Calculated properties

| Compound | Space group | Case | Method | Remark | Result |
|---|---|---|---|---|---|
| a-SiO2 with an OH site density of 4.1 sites/nm² | - | reaction [C7H17NO2Si]H* + HfCl4 → [C7H17NO2Si]HfCl3* + HCl at a full inhibitor layer of (3-aminopropyl)triethoxysilane (bound by APTES + H* → SiC7H18NO2* + C2H6O; 1.4 per nm²), 1.45 nm² surface unit cell | ωB97M-V//r2SCAN+rVV10 | not checked against measurements; from a constrained structure, not a true saddle; one patch of a glass that a learned potential made; the products lie above the transition state; the slab has a lower form | apparent activation energy relative to the separated reactants 0.46 eV |
| the aqueous cleavage of the Ge-Si bond of Ge(GeH3)(SiH3)(OH)-SiH3 (a cluster model of SiGe) by F⁻ | - | 3 further explicit waters, etchant at 1 mol/L, direct path with no adduct | ωB97M-V/C-PCM//B3LYP-D4 | this method missed its lab check; the change with temperature is unreliable; rough, as its top isn't a saddle; ωB97M-V's barriers for Ge and SiGe are far above those from measured etch rates | common logarithm of the transition-state theory (TST) rate per bond per second in 1 molar etchant at 80 °C -9.2 |
| OH-terminated 4H-SiC(0001) (one OH per surface Si) with 6.1 OH/nm² replaced by Cl | - | reaction OH(surface) + 1/2 Cl2(g) → Cl(surface) + 1/2 O2(g) + 1/2 H2(g), surface unit cell of 0.98 nm² | RPBE//r2SCAN+rVV10 | r2SCAN+rVV10 missed its lab check on metals; on the hexagonally stacked one of this polytype's two terraces; the starting surface has a lower form | coverage-averaged reaction energy, 0 → this coverage 2.02 eV |
| wurtzite AlN with Be on 12.5% of the cation sites and Ti on 12.5% of the cation sites | - | stress-free, one quasi-random Al36Be6Ti6N48 cell, single domain | r2SCAN+rVV10 | not checked against measurements | elastic stiffness constant C11 369 GPa; elastic stiffness constant C12 144 GPa; elastic stiffness constant C13 124 GPa; elastic stiffness constant C33 287 GPa; elastic stiffness constant C44 114 GPa |
| second intermediate in the aqueous cleavage of the Si-N bond of Si(NH2)3-N(SiH3)2 (a cluster model of silicon nitride) by H3PO4 with H3O⁺ | - | 3 further explicit waters, etchant at 1 mol/L, its parts already together, associative path; at this point: adduct | ωB97M-V/SMD//B3LYP-D4 | - | Wiberg bond order (WBO) of the silicon–nitrogen bond to the leaving group 0.77; intrinsic atomic orbital (IAO) charge on the Si center 1.77 e; net atomic charge of the leaving N from IAO population analysis -1.33 e; WBI(Si–O, new bond) 0.73 |
| gas-phase reaction Mg(EtCp)2 + NH3 → Mg(EtCp)(NH2) + EtCpH | - | - | ωB97M(2)//PBE0-D3(BJ) | not checked against measurements; the saddle lies below the separated products; the barrier from the reactants' complex may be much higher | ΔH^‡ at 298 K for one step, referenced to isolated reactants 72.5 kJ mol⁻¹ |
| bare (0001)-oriented ruthenium surface | - | C atom (bonded to H, 2 C and Ru, and to 2 Ru of the surface) of intact adsorbed (benzene)(1,3-cyclohexadiene)ruthenium, at a coverage of 0.99/nm² | PBEsol ΔSCF on r2SCAN+rVV10 geometries | its lab check passed, but had no case like this; partly dissociated, with a bond stretched by over 18%; at best metastable, as a reacted form is lower | C 1s core-level binding energy (CLBE, Fermi-level reference, aligned to one measured peak) 284.83 eV |
| HfO2 (amorphous, 6.7 surface OH per nm²) | - | Al atom (bonded to 3 C, and to O of the surface) of intact adsorbed AlEt3, at a coverage of 0.84/nm² | PBEsol ΔSCF on r2SCAN+rVV10 geometries | not checked against measurements; one small patch, and a learned potential made the glass | Al 2p3/2 core-electron binding energy shift (ΔCEBE) from Al attached to 3 C in gaseous Al(C2H5)3 -2.72 eV |
| α-Al2O3 | R-3c | C on Al's site next to N on O's site, charge +1, spin 1/2, about C1 symmetry, nucleus: O with 3 Al at 1.80 to 1.93 Å, 2.49 Å from the atom with the most spin | DD-PBE0 on HSE06 geometries | this charge is never the stable one | ¹⁷O Fermi contact term -41.6 MHz; ¹⁷O dipolar hyperfine coupling T (A∥ = a_iso + 2T) -32.9 MHz; oxygen-17 quadrupole coupling constant (QCC) 1.37 MHz; net unpaired spin inside the atomic Voronoi polyhedron 0.192 electrons |
| Pd2Si | P-62m | V_Pd-V_Si divacancy | r²SCAN | not checked against measurements; a lower path may exist; may depend on the cell's size; the crystal distorts easily, so it may depend on the cell | activation volume of migration in the basal plane -2.3 Å^3; modulus of the saddle-point imaginary phonon frequency for migration perpendicular to the c axis 0.7 THz |
| gas-phase reaction V(NCO)4 → V(NCO)3 + NCO | - | - | PBE0-D3(BJ) | - | d(V-N) to the leaving ligand in the reactant 1.822 Å; sum of Wiberg-Mayer bond orders to the leaving ligand 0.89; compliance-based force constant of the bond that breaks 366 N/m; QTAIM charge of the leaving ligand in the reactant -0.54 e; electronic dissociation energy to frozen fragments 365 kJ mol⁻¹ |
| TiSi2-type Ge2Ti | - | (100)-oriented top face, current lying in the (100) plane and normal to [011], single-crystalline, specularity p = 0, setting with a < b < c | r2SCAN + a Boltzmann size-effect model | not checked against measurements; its bulk resistivity comes from a calculation that missed its lab check | ρ(295 K) of a square wire, w = h = 5 nm 52.5 micro-ohm cm; ρ(295 K) of a square wire, w = h = 10 nm 32.9 micro-ohm cm; ρ(295 K) of a square wire, w = h = 20 nm 23.1 micro-ohm cm |
| NTa | Fm-3m | randomly distributed substitutional Al on Ta sites, c = 12.0/100 per lattice site, or 24% relative to Ta sites only | r2SCAN on PBEsol geometries | the perfect host distorts too | approximate relative contribution of tantalum to the PDOS at EF 84 %; approximate relative contribution of nitrogen to the PDOS at EF 15 %; approximate relative contribution of aluminum to the PDOS at EF 1 % |
| MgO | Fm-3m | Mg-site Sn, q = +2, no scattering by free electrons or holes | HSE06 (partly with r2SCAN force constants) + T-matrix and Boltzmann transport | the same calculation in r2SCAN missed its lab check on dopants that give free carriers; the defect's scattering is probably a little low | 300 K lattice thermal conductivity at a defect density of 1E17 cm-3 54.8 W/mK; κph (T = 300 K, n_def = 1 × 10¹⁸ cm⁻³) 54.5 W/mK; κ_lat(300 K) at a defect concentration of 1×10¹⁹ cm⁻³ 52.0 W/mK; lattice thermal conductivity at 300 K for a defect concentration of 1 × 10²⁰ cm⁻³ 39.0 W/mK; 300 K lattice thermal conductivity at a defect density of 1E21 cm-3 16.9 W/mK |
| Al2LuNi | Cmcm | after r2SCAN structural relaxation, unit cell with a < c < b | PBEsol + Boltzmann transport with a constant mean free path | not checked against measurements | transverse orbital magnetoresistance Δρ/ρ at Bλ = 100 T nm (averaged over three axes) 1.0 %; transverse orbital magnetoresistance Δρ/ρ at Bλ = 1000 T nm (averaged over three axes) 25 %; ordinary (orbital) longitudinal magnetoresistance averaged over three axes at a field–mean-free-path product of 100 T nm 0.43 %; ordinary (orbital) longitudinal magnetoresistance averaged over three axes at a field–mean-free-path product of 1000 T nm 9.4 % |
| the reaction SiBr2(CH3)2* → SiBr(CH3)2* + Br* on W(110) | - | - | harmonic transition-state theory on r2SCAN+rVV10//rev-vdW-DF2 | the same calculation in rev-vdW-DF2 missed its lab check on barriers; the barrier may be too low, as DFT didn't follow the whole path | log10 of the forward rate constant in s⁻¹ at 200 °C 9.5; log10 of the forward rate constant in s⁻¹ at 300 °C 10.0; log10 of the forward rate constant in s⁻¹ at 400 °C 10.4; log₁₀(k_−1/s⁻¹), reverse step, per site with θ = 1 for each reacting adsorbate, T = 300 °C 9.4; log10 of the reactive sticking coefficient at 300 °C 0.0 |
| bare Cu(111) | - | reaction [C5HF6O2]* + HfCl4 → Cl* + [C5HF6O2]HfCl3* at a full inhibitor layer of hexafluoroacetylacetone (enol) (bound by Hhfac → C5HO2F6* + ½ H2; 2.7 per nm²), 1.48 nm² cell | rev-vdW-DF2//r2SCAN+rVV10 | not checked against measurements; a product has no bond to the surface, and might desorb | reaction energy to the adsorbed products, relative to the separated reactants -1.42 eV |
| N_O with added H near the a-HfO2/a-InGa3Zn2O8 interface | - | within non-crystalline InGa3Zn2O8, 6.4 Å from interface no. 1 | r²SCAN | one site in one model; a metastable level in HSE06; the passivant doesn't stay bonded at the defect; includes a wider rearrangement of the stack; its depth differs with its charge; the same calculation in HSE06 missed its lab check | thermodynamic transition level ε(+2/+1) relative to the valence band maximum of amorphous InGa3Zn2O8 0.23 eV |
| rock salt GaN with Zn on 8.33% of the cation sites and Ta on 4.17% of the cation sites | - | stress-free, one quasi-random Ga42Zn4Ta2N48 cell | HSE06 on r2SCAN+rVV10 geometries | not checked against measurements | valence band offset relative to the wurtzite phase (anion-aligned) 0.13 eV; conduction band edge position relative to the wurtzite conduction band edge, aligned at the anions -0.82 eV |
| a-In–Ga–Zn–O with cation ratio In:Ga:Zn = 1:3:6 | - | O atom (bonded to 1 Ga and 2 Zn; to 1 Ga and 3 Zn without the defect; 3.01 Å from the defect) at interstitial H (charge -1; as a hydroxyl; nearest metals Zn at 2.5 Å, Zn at 2.6 Å, In at 2.7 Å, Ga at 3.0 Å and Zn at 3.0 Å) | r²SCAN | not checked against measurements; a learned potential made the glass; it may ionize in a larger cell; metals trap two of the electrons, and in HSE06 such forms are almost never as stable as charge +1; includes a lasting rearrangement of the glass; without the cell's charged background, about 0.2 eV higher per unit of positive charge; with the core hole its sign may differ | O 1s binding energy shift in the initial-state approximation, relative to the O mean in the pristine film -0.56 eV; initial-state chemical shift of the O 1s XPS binding energy from the same atom's defect-free value -0.70 eV |
| Si–N bond-breaking reaction between OH⁻ and a cluster mimicking silicon nitride (Si(NHSiH3)F2-NHSiH3) under aqueous conditions | - | microsolvated by 3 extra waters, 1 mol/L etchant, associative route | ωB97M-V/C-PCM//B3LYP-D4 | this method missed its lab check; in ωB97M-V/SMD it lies below a neighboring minimum, so is no barrier from that side | TS3 free energy vs. free reactants (H transfer with Si-N bond rupture, 25 °C) -1.8 kJ mol⁻¹ |
| substitutional N at the O site in a-InGaZnO with In:Ga:Zn = 3:2:1 | - | relative to half a molecule each of N2 and O2, electron chemical potential at the CBM, O site with original nearest neighbours Ga at 1.85, 1.97 Å and In at 2.25, 2.63 Å | HSE06 | a learned potential made the glass; not checked against measurements, and a related check on crystals missed; a single hole may be bound too weakly; one site in one model | formation energy in charge state 0 4.58 eV |
| the reaction Mo(NH2)Cp2* → Mo(NH2)(Cp)* + (Cp)* on Mo/N-terminated β-Mo2N(001) | - | - | harmonic transition-state theory on optB88-vdW//rev-vdW-DF2 | the same calculation in rev-vdW-DF2 missed its lab check on barriers | log10 of the forward rate constant in s⁻¹ at 200 °C 5.7; log10 of the forward rate constant in s⁻¹ at 300 °C 6.9; log10 of the forward rate constant in s⁻¹ at 400 °C 7.8; log₁₀(k_−1/s⁻¹), reverse step, per site with θ = 1 for each reacting adsorbate, T = 300 °C 0.5 |
| HfO2 (amorphous) on MoS2 (monolayer) | - | Mo atom (bonded to 6 S at 2.39 to 2.40 Å; 3.1 Å into the monolayer MoS2 from the interface) in a stack | HSE06 ΔSCF on HSE06+D3(BJ) geometries | atoms' shifts narrowly missed their lab check; one small model of the interface | core-level Mo 3d binding-energy shift (relative to the mean line inside the monolayer MoS2) 0.00 eV |